Calculated properties

La2Pt3HfGe4 (C222), Sb substituting for Ge (site 1 of 3), 1 in 12; N12; N(E) within ~0.4 eV of E_F: 0.420 states/eV per atom
ZrNiCuSi2 (I-4m2); HSE06; N(E) within ~0.4 eV of E_F: 0.218 states/eV per atom